Calculated properties

| crystal | system | theory | remark | ¹⁷O quadrupolar coupling constant C_Q [MHz] |
|---|---|---|---|---|
| low-density a-InGaZnO4 (ρ = 5.53 g/cm³) | O atom (bonded to 2 In and 1 Ga; 3.55 Å from the defect) at interstitial H (charge +1; as a hydroxyl; nearest metals Ga at 2.5 Å, In at 2.7 Å, In at 2.7 Å, In at 2.8 Å and Zn at 3.1 Å) | HSE06 on r²SCAN geometries | such values missed their lab check; a learned potential made the glass | 4.87 |